Computed values

formula, case, functional, avg. bond length (stretching bonds) [Å], longitudinal interatomic force constant (Cartesian IFC) of the bond [eV/Å²]
"hydroxylated α-cristobalite SiO₂(101) (single silanols, 4.9 OH/nm²)", "band of the O-C stretch of CH3 bonded to O (the 3rd highest in wavenumber of 3 such; one mode per cell) at the reacting site before the step O-Hf(OMe)3* + H2S → O-Hf(OMe)2(SH)* + MeOH (earlier: Hf(OMe)4 monomer binds at O-H and loses OMe as MeOH), 1.6 nm² cell", r²SCAN+rVV10, 1.424, 20.4